Calculated properties

Within r2SCAN+rVV10, BaAs2 [C2/c] is found to have a density of 5.11 g/cm³, an energy above competing phases of 43 meV/atom and a cohesive energy of 3.73 eV/atom.
Within r2SCAN, thallium oxyfluoride (TlOF) [Fddd] is found to have a density of 9.35 g/cm³ and a cohesive energy of 3.31 eV/atom. In experiments on TlOF (cubic, I213), the density is 9.9 g/cm³.
Tl2AgVCl6 [C2/m] was studied in r2SCAN+U, where its density equals 4.63 g/cm³ and its energy above competing phases equals -7 meV/atom.
Ag3VS4 [P-43m] was studied in r2SCAN+rVV10, where its density equals 4.02 g/cm³, its energy above competing phases equals 51 meV/atom and its cohesive energy equals 3.76 eV/atom.
Within r2SCAN, Tc8Mn3Ca5O24 [R3] is found to have a density of 5.55 g/cm³ and a cohesive energy of 5.61 eV/atom.
MnGeTe3 [Cc] was studied in r2SCAN, where its density equals 5.12 g/cm³, its energy above competing phases equals 61 meV/atom and its cohesive energy equals 2.99 eV/atom.
Within r2SCAN, AlEu2SiO6 [I4/mmm] is found to have a density of 7.47 g/cm³, an energy above competing phases of 25 meV/atom, a cohesive energy of 6.24 eV/atom and a states at Fermi level of 0.87 per eV per atom.
Within r2SCAN, AgSbP2Se6 [P-31c] is found to have a density of 4.72 g/cm³, an energy above competing phases of -12 meV/atom and a cohesive energy of 2.93 eV/atom.
BiInCsSb [C2/m] was studied in r2SCAN+rVV10, where its density equals 5.87 g/cm³, its energy above competing phases equals 16 meV/atom and its cohesive energy equals 2.60 eV/atom.
Co8Te [I4/mmm] was studied in r2SCAN, where its density equals 9.32 g/cm³, its energy above competing phases equals 213 meV/atom, its cohesive energy equals 4.27 eV/atom and its states at Fermi level equals 0.82 per eV per atom.
Within r2SCAN, aluminum orthoborate (AlBO3) [C2/c] is found to have a density of 3.55 g/cm³ and a cohesive energy of 6.57 eV/atom.
stannous sulfate (SnSO4) [P21/m] was studied in r2SCAN+rVV10, where its density equals 4.09 g/cm³ and its cohesive energy equals 4.49 eV/atom. As measured, SnSO4 (Pnma) has a density of 4.18 g/cm³ (given as specific gravity).
Within r2SCAN, TiAuIn [P63/mmc] is found to have a density of 10.58 g/cm³, an energy above competing phases of 42 meV/atom, a cohesive energy of 3.84 eV/atom and a states at Fermi level of 0.42 per eV per atom.
Within PBE, Ir2CeSi2 [I4/mmm] is found to have a density of 11.32 g/cm³, an energy above competing phases of 7 meV/atom, a cohesive energy of 6.67 eV/atom and a states at Fermi level of 0.82 per eV per atom.
Ir2P2SeS [P21] was studied in r2SCAN, where its density equals 9.73 g/cm³, its energy above competing phases equals 25 meV/atom and its cohesive energy equals 5.21 eV/atom.
Within r2SCAN+U+rVV10, Mn2Ca2AsCl5 [R-3m] is found to have a density of 2.96 g/cm³ and an energy above competing phases of -38 meV/atom.
Fe2Na3O5 [P-1] was studied in r2SCAN+U, where its density equals 3.93 g/cm³.
CdTi3H [Pm-3m] was studied in r2SCAN, where its density equals 6.00 g/cm³, its energy above competing phases equals 40 meV/atom, its cohesive energy equals 3.67 eV/atom and its states at Fermi level equals 0.55 per eV per atom.
Within r2SCAN, PtKSbTe4 [P2/m] (treated as non-magnetic) is found to have a density of 5.86 g/cm³, a cohesive energy of 3.02 eV/atom and a states at Fermi level of 0.11 per eV per atom.
Bi2O2S [I4/mmm] was studied in LDA, where its density equals 9.46 g/cm³.
Within r2SCAN, YbPd2 [Fd-3m] is found to have a density of 11.55 g/cm³, a cohesive energy of 4.20 eV/atom and a states at Fermi level of 1.54 per eV per atom.
Within r2SCAN+rVV10, VLiN2 [I-42d] is found to have a density of 3.21 g/cm³, an energy above competing phases of 41 meV/atom and a cohesive energy of 5.06 eV/atom.
Within r2SCAN+U, Mn3Na5F12 [P-1] is found to have a density of 3.36 g/cm³ and an energy above competing phases of 2 meV/atom.
Ge5As4 [C2/m] was studied in r2SCAN, where its density equals 4.65 g/cm³, its energy above competing phases equals 21 meV/atom and its cohesive energy equals 3.46 eV/atom.
Within r2SCAN, Ru2CsO5F [I41md] is found to have a density of 5.41 g/cm³, an energy above competing phases of -31 meV/atom and a cohesive energy of 4.63 eV/atom.
Within PBE, Ta2OsIr [I4/mmm] is found to have a density of 19.04 g/cm³, an energy above competing phases of 61 meV/atom, a cohesive energy of 8.39 eV/atom and a states at Fermi level of 0.99 per eV per atom.
Within r2SCAN, BiBaCs [Pnma] is found to have a density of 5.21 g/cm³, an energy above competing phases of -52 meV/atom and a cohesive energy of 2.59 eV/atom.
ThPdAl [P-62m] was studied in r2SCAN, where its density equals 9.46 g/cm³, its energy above competing phases equals -60 meV/atom, its cohesive energy equals 5.37 eV/atom and its states at Fermi level equals 0.45 per eV per atom.
Within PBE, Sn4La5 [Cmce] is found to have a density of 6.39 g/cm³, an energy above competing phases of -1 meV/atom, a cohesive energy of 4.54 eV/atom and a states at Fermi level of 0.79 per eV per atom.
Within r2SCAN, Pt2K3RbC4 [P63mc] is found to have a density of 4.39 g/cm³, an energy above competing phases of 33 meV/atom and a cohesive energy of 4.65 eV/atom.
Au3TlSe2 [C2/m] was studied in PBEsol, where its density equals 9.97 g/cm³.
Fe9Co17Si6 [Fm-3m] was studied in r2SCAN, where its density equals 7.87 g/cm³, its energy above competing phases equals 13 meV/atom, its cohesive energy equals 5.04 eV/atom and its states at Fermi level equals 0.17 per eV per atom.